[PBEsol+DMFT] Fe2AlGe (iron aluminum germanide) (space group P4/mmm), P4/mmm order with 67% unlike pairs: largest lasting moment of a d shell in the paramagnet = 0.274 μB, largest instantaneous moment of a d shell = 1.642 μB, mass enhancement of the quasiparticles = 1.444
[r2SCAN+D3(BJ)-ATM] C3H9ClSi (space group P21/m), at 2 GPa: mean electron mass = 1.05 electron masses
[r2SCAN+D3(BJ)] C2H8ClN5O (space group P-1), -4.5% uniaxial strain along [001], other dimensions held: energy relative to the unstrained cell = 3.561 meV/atom, uniaxial stress, positive in tension = -2.970 GPa
[MS0] MgSn3N (space group Pm-3m): energy of formation = 0.47 eV per atom
[DFT-r2SCAN] Hf2TiVO8 (hafnium titanium vanadium oxide) (space group Pmmm) (remark: doubtful: the run may have ended in a false, metastable or unconverged electronic or spin state): density of states within about 0.4 eV of the Fermi level = 0.233 states/eV per atom, spin polarisation near the Fermi level = 99.95 %, largest spin moment on one atom = 1.038 μB, energy relative to the Imm2 order = 20.08 meV/atom
[DFT-r2SCAN] Sc4TeSe5 (space group C2): median energy of the optical transitions = 3.724 eV
[GAM] cesium uranate (space group I4/mmm): energy of formation = -2.37 eV per atom [experimental value: formation enthalpy = -461 kcal/mol (298 K)]
[DFT (LDA)] MoAl2 intermetallic (space group I4/mmm): lowest optical phonon at the zone centre (negative if imaginary) = 250.2 cm⁻¹
[vdW-DF2] Sn5Se6 (space group R-3m): energy of formation = -0.42 eV per atom
[DFT-PBEsol] wolframite-type magnesium tungstate, +0.5% biaxial strain in the (001) plane: energy relative to the unstrained cell = 0.316 meV/atom, mean in-plane stress, positive in tension = 1.246 GPa
[DFT-HSE06] AgCuIn2Se2Te2 (space group C2): calculated smallest direct gap = 0.757 eV
[PBEsol+SOC] TiNiCo2 intermetallic (space group P4/mmm), at 7.5 GPa: net moment = 0.38 μB per atom